DFT-LDA run on Ga₃AlAs₄ (P3m1) finished: formation energy per atom = -0.36 eV atom⁻¹
r²SCAN+D3(BJ) run on C₈H₆N₂O₂S₄ (P1̄) finished: formation energy per atom = -0.20 eV atom⁻¹
HSE06 hybrid DFT run on Ag₂ZnSnSe₃Te (Cm) finished: formation energy per atom = -0.42 eV atom⁻¹
PET-OMat-S (machine-learned potential) run on HfTiIr₄Zn₂ (I4̄m2) finished: formation energy per atom = -0.65 eV atom⁻¹